AuRb4I3 (Cmmm, #65) (under 2 GPa pressure) was studied in r2SCAN+D4 (remark: without LO-TO splitting), where its top zone-centre optical mode equals 116 1/cm.
InSc2YN4 (I-4m2, #119) (-2.4% (001) biaxial strain) was studied in MACE-MPA-0 (machine-learned potential), where its mean atomic volume equals 12.3 Å³ per atom.
Within r2SCAN meta-GGA, Rb2MoOBr5 (I4mm) (remark: doubtful) is found to have an effective mass of electrons of 1.66 m₀.
Ni5Ta (P-62m, #189) was studied in vdW-DF-cx, where its mean atomic volume equals 11.5 Å³ per atom.
Within HSE06 hybrid DFT, AlLuIn2S6 (R3, #146) (using the Y2LuAlS6 cell parameters) is found to have a calculated Eg (direct) of 2.262 eV.
Within r2SCAN meta-GGA, Mo2NbHfN4 (P2/m, #10) is found to have an E_form of -0.92 eV per atom.
Within r2SCAN+D4, TlLi2I3 (P-4m2, #115) (under 4 GPa pressure) is found to have a calculated Eg (direct) of 3.747 eV.
KLaGeF6 (P3) was studied in r2SCAN meta-GGA, where its frequency of the lowest Γ-point optical mode (negative values denote imaginary frequencies) equals 40.38 1/cm, its mean high-frequency relative permittivity equals 2.526, its direction-averaged n(0) equals 1.589 and its birefringence (ne − no) equals 0.025.
Within rVV10, Y2O2BrI (P4mm, #99) is found to have a frequency of the lowest Γ-point optical mode (negative values denote imaginary frequencies) of 61.10 1/cm.
Within r2SCAN+SOC, Ir4N (Pm-3m, #221) is found to have a mean density of states in a window of roughly ±0.2 eV centred on EF of 1.248 states/eV per atom.
W2SrSi2C (P4/mmm, #123) was studied in SOGGA11, where its mean density of states in a window of roughly ±0.2 eV centred on EF equals 0.428 states/eV per atom, its Hill-averaged shear modulus GH equals 100.7 GPa, its polycrystalline Young's modulus (Hill) equals 242.6 GPa, its second-order elastic constant C11 equals 362.7 GPa, its second-order elastic constant C12 equals 85.52 GPa and its second-order elastic constant C13 equals 54.47 GPa.
Within SCAN, Hf2S (P6_3/mmc, #194) (uniaxial strain ε = +2.4% along [11-20]) is found to have a calculated band gap of 0.00 eV.
In2YCsBr6 (R3, #146) (using the CsLaIn2Br6 cell parameters) was studied in HSE06 hybrid DFT (remark: doubtful: two programs disagree under PBEsol), where its calculated band gap equals 4.15 eV.
Within r2SCAN+D3(BJ), monoclinic NbAlO4 (C2/m, #12) (remark: doubtful: it includes the strain energy of another functional's geometry) is found to have an E_form of -3.10 eV per atom.
Hg3PbS2Te2 (R3m, #160) was studied in DFT (PBEsol), where its mean atomic volume equals 31.7 Å³ per atom.
SnAuSb2 (Cmmm, #65) was studied in DFT-LDA, where its frequency of the lowest Γ-point optical mode (negative values denote imaginary frequencies) equals 63.92 1/cm.